Calculated properties

| compound | case | functional | result |
|---|---|---|---|
| Sc-P co-doped Pbcn HfO2 (9.38 cat.% Sc, 9.38 cat.% P) | unstressed, disorder represented by a single Hf26Sc3P3O64 quasirandom cell | r2SCAN+rVV10 | mean net Bader charge of Sc 2.13 e; mean net Bader charge of Hf 2.73 e; mean net Bader charge of P 3.71 e; mean net Bader charge of O -1.38 e |
| non-polar orthorhombic (Pbcn) ZrO2 with Sc on 6.25% of the cation sites and Cl on 3.12% of the anion sites | stress-free, one quasi-random Zr30Sc2O62Cl2 cell | r2SCAN+rVV10 | mean net Bader charge of Sc 2.12 e; mean net Bader charge of Zr 2.69 e; mean net Bader charge of O -1.35 e; mean net Bader charge of Cl -0.71 e |